Calculated properties

HSE06 hybrid DFT predicts that Cr3Rb3S4Se2 (space group #1) has an average distance between S and its 3 nearest neighbours of 2.469 Å.
HSE06+D3 predicts that Au2Al2Se3S (space group Pm) has an average distance between S and its 3 nearest neighbours of 2.293 Å and an average distance between Se and its 3 nearest neighbours of 2.421 Å.
r2SCAN meta-GGA gives AlGaMgSSeTe2 (space group #1) an average distance between S and its 3 nearest neighbours of 2.357 Å.
r2SCAN+D3(BJ) gives Pt4Te3SSe4 (space group Cm) an average distance between S and its 3 nearest neighbours of 2.463 Å and an average distance between Te and its 3 nearest neighbours of 2.663 Å.
r2SCAN+rVV10 predicts that MoSSe (space group #8) has an average distance between S and its 3 nearest neighbours of 2.407 Å.
HSE06 hybrid DFT gives GaInS3TeZn (space group #1) an average distance between S and its 3 nearest neighbours of 2.392 Å.
r2SCAN+rVV10 predicts that W4Se5STe2 (space group Cm) has an average distance between S and its 3 nearest neighbours of 2.425 Å and an average distance between Se and its 3 nearest neighbours of 2.536 Å.
r2SCAN+D3(BJ) gives Hf2S2SeTe3Zr (space group #8) an average distance between S and its 3 nearest neighbours of 2.545 Å and an average distance between Te and its 3 nearest neighbours of 2.888 Å.
r2SCAN meta-GGA gives K2Y2SeS3 (space group Cm) an average distance between S and its 3 nearest neighbours of 2.771 Å and an average distance between Se and its 3 nearest neighbours of 2.873 Å.
r2SCAN+rVV10 gives ordered WSe0.5S0.5Te (space group #6) an average distance between S and its 3 nearest neighbours of 2.425 Å and an average distance between Se and its 3 nearest neighbours of 2.554 Å.